Computed values

crystal	system	functional	remark	absolute vacuum-level difference between the two surfaces [eV]
M-phase (P21/c) ZrO₂ (-101) film with 8 layers of metal ions and vacuum on both sides	3 NH₃ adsorbed on each surface per 35 Å² cell	r²SCAN on r²SCAN+rVV10 geometries	not checked against measurements; sensitive to the arrangement of H	0.00
free-standing α-PbO₂-type (Pbcn) GeO₂(001) slab with 6 cation layers	orientation referred to a 4.3 Å × 5.3 Å × 4.8 Å cell, 2×1 periodic cell, after adsorption of 2 H₂O per 46 Å² on each face	r²SCAN on r²SCAN+rVV10 geometries	not checked against measurements; sensitive to the arrangement of H	0.00
a free-standing (100) film of 8 cation layers cut from tetragonal (P42/nmc) Hf0.5Zr0.5O2	indexed on a 3.6 × 3.6 × 5.2 Å cell, Hf and Zr in alternate planes, with 1 HF taken up on each face per 37 Å² cell	PBEsol on r²SCAN+rVV10 geometries	not checked against measurements; it may have no barrier to the lower form; sensitive to the arrangement of H; only metastable	0.00
vacuum-separated HfO₂ (112) slab containing 8 cation planes and constructed from the tetragonal structure (space group P42/nmc)	3 adsorbed HCl per face per 36 Å² surface unit cell, indices based on a 3.6 × 3.6 × 5.2 Å unit cell	r²SCAN on r²SCAN+rVV10 geometries	not checked against measurements; it may have no barrier to the lower form; sensitive to the arrangement of H; only metastable	0.16